First-principles data

Within HSE06 hybrid DFT, La on Hf's site next to Y on Hf's site in HfZrO4 [Pc] (polar orthorhombic phase, Hf and Zr in alternate (001) planes, charge -1, spin 1/2, about C1 symmetry, nucleus: Zr with 7 O at 2.03 to 2.28 Å, 2.07 Å from the atom with the most spin) (remark: this charge is never the stable one; the isotropic part is numerically unsure by about 3 MHz; the isotropic part lacks core polarization) is found to have a ⁹¹Zr Fermi contact term A$_{iso}$ of 15.1 MHz.
Within BEEF-vdW + harmonic transition-state theory on rescaled rev-vdW-DF2 geometries and vibrations, near-surface diffusion of F away from the bulk in Si/Ti-terminated Ti$_{5}$Si$_{3}$(0001) (F_sub → F_ads between lowest-energy sites, starting depth ≤ 2.15 Å, weakest-bound of 5 adatoms per cell (10.4 nm⁻²), the rest coadsorbed) (remark: not checked against measurements) is found to have a log₁₀ rate constant (s⁻¹) at 200 °C of -10.8, a log₁₀ rate constant (s⁻¹) at 300 °C of -6.7 and a log₁₀ rate constant (s⁻¹) at 400 °C of -3.8.
An H atom (neighbours Ga at 1.60 Å (which has 3 O), Ga at 1.97 Å (5 O); nearest O at 2.47 and 2.49 Å) at an O vacancy with one H 2.1 Å away (charge -1; as H on metal; the missing O was bonded to 3 Ga; the metals nearest to the vacant site are Ga at 1.7 Å, In at 1.7 Å, Ga at 2.7 Å, Ga at 3.3 Å and Ga at 3.4 Å) in a-In-Ga-O (cation ratio In:Ga = 1:1) was studied in HSE06 on r²SCAN geometries (remark: such values missed their lab check, which had only other elements; a learned potential made the glass; metals trap two of the electrons, and in HSE06 such forms are almost never as stable as charge +1; includes a lasting rearrangement of the glass), where its ²H quadrupole coupling C_Q (eQV_zz/h) equals 0.079 MHz and its quadrupolar asymmetry parameter η$_{Q}$ equals 0.18.
gaseous ZnMeEt (name: ethyl(methyl)zinc) was studied in G0W0@ωB97X-D3(BJ)//ωB97X-D3(BJ), where its vertical ionization energy from occupied level 1 (counted from the HOMO, degenerate levels as one) equals 9.1 eV.
Si-site N impurity at the basal 30° Shockley partial dislocation with C core in hexagonal SiC [P6$_{3}$mc] (4H polytype, Burgers vector 1/3⟨1-100⟩, line along ⟨11-20⟩, glide plane (0001), core structure: glide set, with its core atoms paired along the line, one defect per 12.3 Å of line) was studied in r2SCAN meta-GGA (remark: this method missed its lab check in Si), where its defect–dislocation binding energy at midgap E$_{F}$, q = 0 at the core and q = +1 in the bulk, positive for attraction equals 1.78 eV, its defect–dislocation binding energy for q = +1, positive for attraction equals 1.05 eV, its defect–dislocation binding energy for q = 0, positive for attraction equals 1.80 eV and its defect–dislocation binding energy for q = -1, positive for attraction equals 1.92 eV.
The niobium-fluorine pair (Nb$_{Hf}$–F$_{i}$) in monoclinic HfO$_{2}$ (charge -1, spin 1/2, about C1 symmetry, nucleus: Hf with 7 O at 2.05 to 2.26 Å, 3.42 Å from the atom with the most spin) was studied in PBEsol on HSE06 geometries (remark: hardly checked against measurements for such a metal; the isotropic part lacks core polarization), where its ¹⁷⁷Hf Fermi contact hyperfine interaction equals 9.26 MHz and its axial part (A∥ − A$_{iso}$)/2 of the ¹⁷⁷Hf hyperfine tensor equals 0.78 MHz.
Within transition-state theory on HSE06-D3(BJ)//r²SCAN+rVV10 with a ωB97M-V cluster correction, the reaction N-SiH2(NHtBu)* + H → N-SiH(NHtBu)* + H2 (hydrogen abstraction by a radical; following N-H* + SiH2(NHtBu)2 → N-SiH2(NHtBu)* + tBuNH2; the grafted Si is bonded to one NH of the surface) on β-Si$_{3}$N$_{4}$(0001) surface with 6.0 NH$_{2}$/nm² and 6.0 NH/nm² (1.50 nm² surface cell) (remark: not checked against measurements) is found to have a log10 of the gas-surface reaction rate per available site (s⁻¹) at a reactant partial pressure of 1 Torr and 100 °C of 4.8, a log10 of the gas-surface reaction rate per available site (s⁻¹) at a reactant partial pressure of 1 Torr and 200 °C of 5.0, a log10 of the gas-surface reaction rate per available site (s⁻¹) at a reactant partial pressure of 1 Torr and 300 °C of 5.1 and a log10 of the gas-surface reaction rate per available site (s⁻¹) at a reactant partial pressure of 1 Torr and 400 °C of 5.2.
The reaction Sc(SCH3)2* + F* → Sc vacancy + ScF(SCH3)2(g) at a top Sc atom (originally bonded to 5 F) on fivefold site on the (100) surface of ScF$_{3}$ (surface unit cell of 1.62 nm²) was studied in rev-vdW-DF2//r²SCAN+rVV10 (remark: not checked against measurements; a state may be metastable; includes a rearrangement of the surface; the vacancy's form may be peculiar to r2SCAN+rVV10), where its energy required for desorption of the etch product equals 5.37 eV.
Within RPBE//rev-vdW-DF2, Al(N(CH$_{3}$)$_{2}$)2(Cp)* → Al(N(CH$_{3}$)$_{2}$)(Cp)* + N(CH$_{3}$)$_{2}$* on the Al/Rh-terminated RhAl(110) surface (remark: an adsorbate's ring lies on the surface, and has nearly left its metal) is found to have an activation barrier relative to the adsorbed reactant of 0.28 eV.
A surface Si atom (bonded to F and 2 Si, and to C of the adsorbate; 1.4 Å below the adsorbate-free surface's top heavy atom; one of 2 alike) beside reacted CF2 (inserted into a surface Si-Si bond) on fluorine-passivated Si(100)-2×1 surface with a single F on every dimer atom (at a coverage of 0.85/nm²) was studied in r²SCAN+rVV10 (remark: other products may be lower), where its d_Si-F equals 1.60 angstrom, its bond length d(Si-Si) equals 2.34 angstrom and its Si–C bond length to the adsorbate equals 1.94 angstrom.
Within harmonic transition-state theory on rev-vdW-DF2, the reaction Ru(cod)(CO)3* → Ru(CO)3* + cod* on Ru(0001) (cod: 1,5-cyclooctadiene) (remark: this method missed its lab check on barriers; a ligand is bound by another atom than usual) is found to have a log10 of the reverse rate constant in s⁻¹ at 300 °C, per site at unit coverages of -8.8.
Within HSE06+D3(BJ)//r²SCAN+rVV10, a 4-atom Ag nanocluster on a bare rutile TiO$_{2}$(110) support (unreacted with the surface) (remark: the same calculation in r2SCAN+rVV10 missed its lab check; the program warned about an electronic state; depends on the slab's thickness) is found to have an energy of the heaped or upright form relative to the flat-lying form of 0.09 eV.
Within r2SCAN meta-GGA, the arsenic dangling bond with two Ga and one In back-bond neighbors near the interface between Al$_{2}$O$_{3}$ and In$_{0.5}$Ga$_{0.5}$As(110) (1.0 Å into the In0.5Ga0.5As from interface 1, the upper (110) face of In0.5Ga0.5As against Al2O3, total charge 0, reaction: among the atoms of As• + HF, a step that breaks As-H and forms As-H) (remark: one path at one site in one model; a more direct path may be much lower; not checked against measurements) is found to have a transition-state energy relative to the isolated neutral dangling bond and gas-phase HF of 0.43 eV.
C on S's site next to W on Mo's site in 2H-MoS2 [P63/mmc] (2H polytype, at the measured lattice, charge -1, Cs symmetry, local vibrational mode: the 2nd highest of 3) was studied in r2SCAN meta-GGA, where its harmonic isotope shift ν(¹³C) − ν(¹²C) for substitution of the defect C atom equals -20.7 1/cm.
Within harmonic transition-state theory on r²SCAN+rVV10//rev-vdW-DF2, the surface reaction CH$_{3}$CH$_{2}$I(ads) → CH$_{2}$CH$_{2}$I(ads) + H(ads) on Cp-covered Rh(111) (1.9 Cp nm⁻²) (1.57 nm² surface supercell) (remark: the same calculation in rev-vdW-DF2 missed its lab check on clean surfaces' barriers; only an estimate, as no saddle converged; the slab's lower magnetic state isn't used; further bonds break past the saddle) is found to have a log10(k$_{f}$/s⁻¹) at 200 °C of 6.3, a log10(k$_{f}$/s⁻¹) at 300 °C of 7.4 and a log10(k$_{f}$/s⁻¹) at 400 °C of 8.1.
The magnesium-zinc pair (MgIn–ZnIn) in bixbyite In$_{2}$O$_{3}$ (global-minimum configuration found for each charge state) was studied in r2SCAN meta-GGA (remark: the pair may not be bound; its two charges lie on unlike sites or axes; not checked against measurements), where its (2−/0) charge transition level above the VBM equals 0.92 eV, its pressure coefficient of ε(0/-2) − E$_{V}$ equals 3 meV/GPa and its linear pressure coefficient of E$_{CBM}$ − ε(0/-2) equals 31 meV/GPa.
Within r2SCAN meta-GGA, titanium substituting for aluminum (TiAl) in cubic Mo$_{3}$Al [Pm$\bar{3}$n] (chemical-potential range limited by precipitation of the pure elements or by vacancies forming spontaneously, without other compounds as competing phases) (remark: not checked against measurements) is found to have a defect formation energy of dissolved Ti, Mo-rich chemical potentials, bulk Ti reference of -0.12 eV and a defect formation energy of dissolved Ti, Al-rich chemical potentials, bulk Ti reference of 0.91 eV.
InN (space group P63mc) doped with 2.0×10²¹ cm⁻³ Ge (6.25% of the In sublattice) (periodic charge-neutral doping, pristine r2SCAN lattice constants, SOC not included) was studied in LAK on r²SCAN geometries (remark: not checked against measurements), where its ratio of doped to pristine band group velocity at the Fermi level, with supercell folding corrected for equals 0.99, its unfolded spectral weight at the Fermi level equals 91 %, its relative Ge weight in the band's Fermi-surface states equals 3.7 % and its contribution of the replaced host atom to the band at the Fermi surface before doping equals 2.6 %.
A surface O atom (bonded to H and 2 Al, and to In of the adsorbate; 0.1 Å above the adsorbate-free surface's top heavy atom) beside the adsorbed product of the step O-H* + O-InMe2* → (O)2InMe* + CH4 (earlier: InMe3 binds at O-H and loses Me as CH4) on hydroxylated α-Al2O3(0001), with 15.3 bridging OH per nm² (coverage 0.73 per nm²) was studied in r²SCAN on r²SCAN+rVV10 geometries (remark: the product may have lower forms), where its Q$_{Bader}$ of O (ground state) equals -1.44 e and its Bader charge on O in the core-hole state, including the charge of the hole equals -0.89 e.
a shorted capacitor of wurtzite Al0.67Sc0.33N (0001) on Pt(111) and under Nb-ended NbN(111) (8 cation planes thick, ordered alloy with zigzag chains of the rarer cation, fcc Pt and rock-salt NbN strained to fit the film, abrupt single-domain model) was studied in TASK on r²SCAN+rVV10 geometries (remark: not checked against measurements; the top electrode is strained by up to 5.0%; a band edge is near the Fermi level in r2SCAN+rVV10, so carriers may spill into the film; such voltages were far off in lab checks, mostly with the wrong sign), where its built-in potential difference at zero D field (electron SBH, top minus bottom) equals -1.40 V.
An In atom (bonded to 5 O; 2.50 Å from the defect) at an O vacancy with one H 2.8 Å away (charge -1; as H on metal; the missing O was bonded to 3 In and 1 Ga; the metals nearest to the vacant site are Ga at 1.4 Å, In at 2.0 Å, In at 2.5 Å, In at 3.6 Å and Ga at 3.9 Å) in amorphous mixed oxide of indium, gallium and zinc in the atomic proportions 3:1:1 was studied in r2SCAN meta-GGA (remark: such values missed their lab check, which had only other elements; a learned potential made the glass; metals trap two of the electrons, and in HSE06 such forms are almost never as stable as charge +1), where its QCC C_Q for In-115 equals -212 MHz and its quadrupolar asymmetry parameter η$_{Q}$ equals 0.24.
Rh-doped stepped Ir(211) (one dopant atom on the Ir site 2.2 Å below the surface) was studied in rev-vdW-DF2, where its vertical position of Rh above the clean surface's outermost atoms equals -2.27 angstrom, its off-site displacement of Rh equals 0.02 angstrom, its shortest d(Rh–Ir) equals 2.64 angstrom, its partial charge on Rh from Bader analysis equals 0.14 e and its maximum host-atom displacement Δr$_{max}$ equals 0.02 angstrom.
Within r2SCAN meta-GGA, an O atom (bonded to 2 In and 1 Zn; 3.85 Å from the defect) at an O vacancy with one H 2.3 Å away (charge -1; as H on metal; the missing O was bonded to 1 In and 2 Ga; the metals nearest to the vacant site are Ga at 1.7 Å, In at 1.7 Å, Ga at 2.2 Å, Zn at 3.2 Å and In at 3.2 Å) in amorphous mixed oxide of indium, gallium and zinc in the atomic proportions 2:1:1 (remark: such values missed their lab check; a learned potential made the glass; it may ionize in a larger cell; metals trap two of the electrons, and in HSE06 such forms are almost never as stable as charge +1) is found to have a ¹⁷O C_Q of 4.61 MHz and a quadrupolar asymmetry parameter η$_{Q}$ of 0.36.
Within r2SCAN meta-GGA, one additional N atom incorporated in an amorphous TiN matrix (ensemble average over cells, no zero-point contribution) (remark: not checked against measurements; exchange with the host's own atoms wasn't searched, and may be easier; for H in metallic glasses such barriers are mostly above the measured ones; a learned potential made the glass) is found to have an overall activation barrier per atom for permeation from N$_{2}$ in the gas phase of 1.25 eV.